Calculated properties

Compound	Symmetry	Case	Theory	Remark	Result
*MoO2I2 → *MoO2I + *I on CO*-precovered Mo(110), 10.7 CO* nm⁻²	-	in-plane cell area 1.12 nm²	rev-vdW-DF2	this method missed its lab check on clean surfaces' barriers; the layer rearranges into a higher form than its reference, and a lower one may exist; the barrier may be too high, as the path starts above the reactants' lowest state; the saddle has no imaginary mode on a rigid slab	forward activation barrier from the adsorbed reactant 1.37 eV
(2×1)-reconstructed Ge(100) surface with one OH/H pair on every dimer and all OH on the same side of the row	-	etch step (*Ge)2(*GeH)Ge(OH) + HBr(g) → (*Ge)2(*GeH)GeBr + H2O(g) (HBr replacing OH), at the Ge coordinated before reaction to one O (1.80 Å) and three Ge (2.44, 2.45, 2.52 Å), the 1.80 Å bond breaking, 1.28 nm² cell	transition-state theory on HSE06-D3(BJ)//r2SCAN+rVV10 with a CCSD(T) cluster correction	r2SCAN+rVV10 missed its lab check on barriers; a higher saddle may lie on the way; the saddle covers only a later part of the step	log10 of the elementary-step rate per free surface site in s⁻¹ from the gas at p = 1 Torr and T = 600 °C 4.3
α-cristobalite SiO2(101) with 4.9 single silanols per nm²	-	band of the C-H stretch of CH bonded to two C and Hf (10 modes per cell) at the reacting site after the step O-H* + HfCp2Cl2 → O-Hf(C5H5)2Cl* + HCl, 1.6 nm² cell	rev-vdW-DF2	the product may have lower forms	mean length of the bonds involved in the stretch 1.089 Å
ZnTe (F-43m) with I on 3.12% of the Te sites (5.6×10²⁰ cm⁻³)	-	periodic array of neutral dopants, at the undoped r2SCAN+rVV10 lattice, no spin-orbit coupling	TASK on r2SCAN geometries	the same calculation in HSE06 missed its lab check; the sampled k-points may miss some valleys	absorption-edge blueshift for the pristine host with as many added electrons and a uniform compensating background 0.506 eV; m*e,opt of the undoped host at matched carrier density with jellium compensation 0.269 m_e; unscreened free-carrier plasma energy of the undoped crystal with as many electrons and a uniform neutralising background 1.69 eV
HfB2	P6/mmm	Zn_i diffusion	RPBE on r2SCAN geometries	not checked against measurements; may not be converged with the cell's size; a lower path may be missing	dissolution energy of Zn at the rate-limiting saddle point (reference: bulk zinc) 11.77 eV
4H-SiC	-	(C_i–Sc_Si) defect complex, at the k site of Si, total magnetic moment 0 μ_B for q = +3 and 1 μ_B for q = +2	r²SCAN	the same atoms are lower as another defect; one charge is never the lowest (negative U); an unsure charge correction; one charge would lose its carrier to a band; such values missed their lab check	FWHM at 0 K of the luminescence from electron capture by a centre of charge +3 0.44 eV
polar orthorhombic (Pca21) Hf0.5Zr0.5O2 with Mg on 6.25% of the cation sites and compensating vacancies on 3.12% of the O sites	-	(111) film at +2% biaxial strain, one quasi-random Hf15Zr15Mg2O62 cell, uniform polarization reversal through the tetragonal structure	r²SCAN	not checked against measurements; the tetragonal structure is distorted	energy barrier to polarisation reversal, ΔEb 21.6 meV per formula unit; energy of the switched state referenced to the as-built state, dopants staying on the same sites -3.8 meV per formula unit; c-axis spontaneous polarization, half the polarization change on switching 39.7 μC/cm2
amorphous indium gallium oxide with an atomic In:Ga ratio of 1:2	-	Ga atom (bonded to 4 O; 3.49 Å from the defect) at interstitial H (charge -1; as a hydroxyl; nearest metals Ga at 2.5 Å, Ga at 2.6 Å, In at 2.6 Å, Ga at 2.8 Å and In at 2.8 Å)	r²SCAN	not checked against measurements; a learned potential made the glass; metals trap two of the electrons, and in HSE06 such forms are almost never as stable as charge +1; includes a lasting rearrangement of the glass; without the cell's charged background, about 0.2 eV higher per unit of positive charge; with the core hole its sign may differ	Ga 1s binding energy shift without final-state effects, relative to the Ga average in the defect-free film 0.12 eV; Ga 1s binding energy shift in the initial-state approximation, relative to the same atom without the defect -0.08 eV
amorphous indium zinc oxide with an atomic In:Zn ratio of 1:3	-	O atom (bonded to 1 In and 3 Zn; 3.42 Å from the defect) at an O vacancy holding one H (charge -1; as H on metal; the missing O was bonded to 1 In and 3 Zn; nearest metals In at 1.5 Å, Zn at 1.8 Å, Zn at 1.9 Å, Zn at 2.2 Å and In at 3.3 Å)	HSE06 on r2SCAN geometries	such values missed their lab check; a learned potential made the glass; it may ionize in a larger cell; metals trap two of the electrons, and in HSE06 such forms are almost never as stable as charge +1	electric quadrupole coupling constant C_Q of the O-17 nucleus 1.55 MHz
amorphous In2O3	-	O atom (bonded to 3 In; 3.02 Å from the defect) at interstitial H (charge -1; as a hydroxyl; nearest metals In at 2.7 Å, In at 2.8 Å, In at 2.9 Å, In at 3.2 Å and In at 3.7 Å)	r²SCAN	not checked against measurements; a learned potential made the glass; metals trap two of the electrons, and in HSE06 such forms are almost never as stable as charge +1; without the cell's charged background, about 0.2 eV higher per unit of positive charge; with the core hole its sign may differ	O 1s binding energy shift without final-state effects, relative to the O average in the defect-free film -0.55 eV; O 1s binding energy shift in the initial-state approximation, relative to the same atom without the defect -0.17 eV
cubic GaP	-	(v_Ga–Te_P) defect complex, charge -1, spin 1/2, about Cs symmetry, nucleus: Ga with 4 P at 2.35 to 2.38 Å, 2.35 Å from the atom with the most spin	PBEsol on HSE06 geometries	-	atomic spin population (Voronoi partitioning) 0.008 electrons
a-Ga2O3	-	Ga atom (neighbours O at 1.83, 1.85, 1.90, 1.99 and 2.08 Å; nearest metal Ga at 2.69 Å; 4.86 Å from the defect) at an O vacancy holding one H (charge 0; as H on metal; the missing O was bonded to 3 Ga; nearest metals Ga at 1.9 Å, Ga at 2.1 Å, Ga at 2.1 Å, Ga at 3.1 Å and Ga at 3.6 Å)	LAK on r2SCAN geometries	not checked against measurements; a learned potential made the glass; the isotropic part lacks core polarization; this form is never the stable one in HSE06	⁶⁹Ga isotropic HFC constant 130 MHz; ⁶⁹Ga principal HFCC (smallest in magnitude) 126 MHz; principal ⁶⁹Ga hyperfine coupling constant of intermediate magnitude 126 MHz; largest-magnitude principal value of the ⁶⁹Ga hyperfine tensor 137 MHz
polar orthorhombic (Pca21) HfO2 with Sc on 6.25% of the cation sites and V on 6.25% of the cation sites	-	stress-free, one quasi-random Hf28Sc2V2O64 cell, single domain, axis 1 the long one and 3 along the polarization as counted from fluorite	r2SCAN+rVV10	not checked against measurements	clamped-film piezoelectric coefficient d33,f along c -6.80 pm/V
hexagonal La2O3	-	(Si_La–Hf_La) defect complex, charge +2, at a 4-fold site of O, C1 but nearly Cs symmetry, local vibrational mode: the 2nd highest of 4 found about its light atoms	r²SCAN	its lab check passed, but had no case like this	²⁸Si→³⁰Si isotope shift of the harmonic frequency for the defect's Si atom -12.9 1/cm
non-crystalline In–Ga–Zn oxide with [In]:[Ga]:[Zn] = 5:1:6	-	Zn atom (bonded to 4 O; 2.88 Å from the defect) at an O vacancy (charge +2; the missing O was bonded to 2 In and 2 Zn; nearest metals In at 2.2 Å, Zn at 2.5 Å, Zn at 2.5 Å, Zn at 2.9 Å and Zn at 3.2 Å)	LAK on r2SCAN geometries	such values missed their lab check; a learned potential made the glass; includes a lasting rearrangement of the glass	C_Q (e²qQ/h) of ⁶⁷Zn -13.9 MHz
(21-31) twin in hcp Ru with Mn atoms at the boundary	-	substitutional at Ru site, 1.07 solute atoms/nm²	r²SCAN	-	shortest Mn–Ru interatomic distance 2.37 Å; Q_Bader of solute Mn 0.67 e; grain boundary expansion relative to the clean boundary, measured along the boundary normal -0.01 Å; Mn dopant magnetic moment 3.11 Bohr magnetons